Calculations on CuGa3P2Se2 (P-4m2) with HSE06 hybrid DFT (remark: doubtful: it includes the strain energy of another functional's geometry) yield an enthalpy of formation of -0.56 eV per atom. With OFR2, we obtain for HfV3 (Fm-3m) an average volume per atom of 15.0 A^3/atom.